Q: What does HSE06 give for the H interstitial near the interfaces of a HfO2/SiO2/Si(110) gate stack (5.2 Å into the amorphous HfO2 from interface 3, the second interface of SiO2 with HfO2, bonded to 1 O at charge +1, bonded to 2 Hf at charge -1) (remark: one site in one model; its depth differs with its charge; this method missed its lab check)?
A: The E(+1/-1) − E_V, with E_V of Si is 0.61 eV, the (+1/-1) charge transition level below the CBM of Si is 0.51 eV, the Fermi level above the amorphous HfO2 VBM at which charge states +1 and -1 have equal formation energy is 3.31 eV, the E_C − E_t (+1/-1, a-HfO2) is 2.25 eV, the Fermi level above the amorphous SiO2 VBM at which charge states +1 and -1 have equal formation energy is 3.81 eV and the E_C − E_t (+1/-1, a-SiO2) is 3.66 eV.